Calculated properties

Ta4CoP (space group I422), As dopant on a P site (As_P), 1 in 4
functional: DFT (LDA)
density of states within about 0.4 eV of the Fermi level: 0.708 states/eV per atom

Ta3AlC2 MAX phase, Ge dopant on a C site (Ge_C), 1 in 16
functional: TM
density of states within about 0.4 eV of the Fermi level: 0.220 states/eV per atom

VIrRhCo (space group P2/m)
functional: DFT-r2SCAN
density of states within about 0.4 eV of the Fermi level: 0.692 states/eV per atom
shear modulus (Hill average): 183.6 GPa
Young's modulus (Hill average): 456.8 GPa
Poisson's ratio (Hill average): 0.244
longitudinal speed of sound in a polycrystal: 6.391 km/s
transverse speed of sound in a polycrystal: 3.717 km/s

Y2Cr2C3 (space group C2/m), B dopant on a C site (B_C) (3-fold site), 1 in 12
functional: r2SCAN+rVV10
density of states within about 0.4 eV of the Fermi level: 0.572 states/eV per atom

L12 MnNi3 (space group Pm-3m), Mo dopant on a Ni site (Mo_Ni), 16.7% Mo
functional: DFT-r2SCAN
remark: doubtful: the average over energy may be far from the value at the Fermi level itself, and can even change the other way
density of states within about 0.4 eV of the Fermi level: 0.650 states/eV per atom
spin polarisation near the Fermi level: -44.82 %

MgLaSn (space group P4/nmm), neutral Mg antisite on the Sn site (Mg_Sn), 24-atom cell
functional: optB88-vdW
density of states within about 0.4 eV of the Fermi level: 0.786 states/eV per atom

La2RhSi3 (space group P6/mmm), Ga dopant on a Si site (Ga_Si), 1 in 12
functional: DFT-PBEsol
density of states within about 0.4 eV of the Fermi level: 0.493 states/eV per atom

Na3HgF6 (space group R3), In substituting for Hg, 1 in 4
functional: DFT-HSE06
remark: doubtful: the average over energy may be far from the value at the Fermi level itself, and can even change the other way
density of states within about 0.4 eV of the Fermi level: 0.406 states/eV per atom

Ta2Nb4CN5 (space group P-6m2), neutral Nb antisite on the Ta site (Nb_Ta), 48-atom cell
functional: DFT-r2SCAN
density of states within about 0.4 eV of the Fermi level: 0.280 states/eV per atom

Y6RuGa2 (space group P31m), neutral Ru antisite on the Y site (Ru_Y) (12-fold site), 27-atom cell
functional: DFT-r2SCAN
remark: doubtful: the average over energy may be far from the value at the Fermi level itself, and can even change the other way
density of states within about 0.4 eV of the Fermi level: 0.851 states/eV per atom

MgCuIn4 (space group I4/mcm), Li dopant on a Mg site (Li_Mg), 1 in 4
functional: r2SCAN+rVV10
remark: doubtful
density of states within about 0.4 eV of the Fermi level: 0.288 states/eV per atom

Ca3Ag2Ge4 (space group C2/m), Ga dopant on a Ge site (Ga_Ge) (3-fold site), 1 in 12
functional: DFT-r2SCAN
density of states within about 0.4 eV of the Fermi level: 0.358 states/eV per atom